First-principles data

Formula & Space group & Method & Result \\
\hline
K5LiAs2 & P63/mmc & r²SCAN+rVV10 & in-plane (ab) electron effective mass 0.20 m0; effective electron mass in the c direction 0.19 m0 \\
lithium metaphosphate (LiPO$_{3}$) & P2$_{1}$/c, no. 14 & r2SCAN & electron effective mass along b 0.57 m0; m$_{e}$* (4° from [001]) 0.58 m0; electron effective mass m* along a direction tilted 4° from the reciprocal axis a* 0.65 m0 \\
CdDyTlCl$_{6}$ & P-31c, no. 163 & r²SCAN+rVV10 & in-plane (ab) electron effective mass 0.62 m0; effective electron mass in the c direction 1.5 m0 \\
ScPSe$_{4}$ & P-1, no. 2 & r²SCAN+rVV10 & electron effective mass in a direction tilted 18 degrees from the a axis 0.56 m0; conduction-band effective mass 16° off the ac-plane normal 0.66 m0; electron m* at 14° relative to the a–b plane normal 4.1 m0 \\
C$_{11}$H$_{16}$N$_{2}$O$_{2}$SiW & P-1, no. 2 & r²SCAN+rVV10 & electron mass 20° off the [110] direction 35 m0 \\
Nb$_{3}$BrCl$_{7}$ & Cm, no. 8 & r²SCAN+rVV10 & electron effective mass along b 4.7 m0; electron effective mass in a direction tilted 11 degrees from the a axis 4.9 m0; electron m* at 11° relative to the a–b plane normal 8.6 m0 \\
C12H12Br2CdN2O2 & P-1 & r²SCAN+rVV10 & electron effective mass in a direction tilted 6 degrees from the a axis 1.3 m0; electron mass 16° off the [011] direction 3.7 m0; conduction-band effective mass 23° off the ac-plane normal 9.1 m0 \\
RuSr$_{3}$N$_{3}$ & Cmcm, no. 63 & r2SCAN & electron effective mass along [100] 0.61 m0; effective electron mass in the c direction 5.4 m0; electron effective mass along b 9.1 m0 \\
PtSrTeO$_{6}$ & P312, no. 149 & r2SCAN & in-plane (ab) electron effective mass 2.2 m0; effective electron mass in the c direction 8.8 m0 \\
PdK$_{2}$As$_{2}$ & Cmcm, no. 63 & r²SCAN+rVV10 & electron effective mass along [100] 0.42 m0; effective electron mass in the c direction 3.2 m0; electron effective mass along b 7.8 m0 \\
C14N4Cl4F6 & P-1 & r²SCAN+rVV10 & electron effective mass in a direction tilted 8 degrees from the a axis 1.9 m0; conduction-band effective mass 11° off the ac-plane normal 12 m0 \\
LiPdGaO4 & Imma & r2SCAN & effective electron mass in the c direction 0.73 m0; electron effective mass along b 0.82 m0; electron effective mass along [100] 0.84 m0 \\
TcCs$_{3}$H$_{8}$ & I-42m, no. 121 & r2SCAN & in-plane (ab) electron effective mass 0.63 m0; effective electron mass in the c direction 17 m0 \\
RhLi$_{3}$O$_{3}$ & R-3, no. 148 & r2SCAN & in-plane (ab) electron effective mass 4.0 m0; effective electron mass in the c direction 4.6 m0 \\
PbPa2NpO8 & I-4m2 & r2SCAN & in-plane (ab) electron effective mass 6.3 m0; effective electron mass in the c direction 3.0 m0 \\
MnRb$_{2}$Te$_{2}$ & Ibam, no. 72 & r²SCAN+rVV10 & effective electron mass in the c direction 2.2 m0; electron effective mass along [100] 2.9 m0; electron effective mass along b 5.5 m0 \\
C12H18Cl2N2O2 & P-1 & r²SCAN+rVV10 & effective mass of electrons in the [101] direction 1.6 m0; electron effective mass in a direction tilted 19 degrees from the a axis 6.3 m0; electron effective mass m* parallel to the reciprocal axis b* 34 m0 \\
Ba2Sb4SiS10 & P42/mbc & r²SCAN+rVV10 & in-plane (ab) electron effective mass 0.45 m0; effective electron mass in the c direction 0.64 m0 \\
Rb$_{2}$PoTe$_{3}$O$_{12}$ & R-3m, no. 166 & r2SCAN & in-plane (ab) electron effective mass 0.74 m0; effective electron mass in the c direction 1.0 m0 \\
Ti$_{5}$La$_{4}$Si$_{4}$O$_{22}$ & C2/m, no. 12 & r²SCAN+U & electron effective mass along b 0.68 m0; electron effective mass in a direction tilted 4 degrees from the a axis 41 m0 \\
TiCu$_{2}$S$_{3}$ & Cmc2$_{1}$, no. 36 & r2SCAN & effective electron mass in the c direction 0.90 m0; electron effective mass along [100] 1.2 m0; electron effective mass along b 1.3 m0 \\
CoFeBr6 & C2/m & r²SCAN+U+rVV10 & m$_{e}$* (5° from [001]) 1.2 m0; electron effective mass m* along a direction tilted 5° from the reciprocal axis a* 5.0 m0; electron effective mass along b 6.1 m0 \\
Ag2CdSnBr6 & R3 & r²SCAN+rVV10 & in-plane (ab) electron effective mass 1.2 m0; effective electron mass in the c direction 0.79 m0 \\
C14H14B2N2NiO8S4 & P-1 & r²SCAN+rVV10 & electron effective mass in a direction tilted 5 degrees from the a axis 6.3 m0; m$_{e}$* at 9° from b 33 m0 \\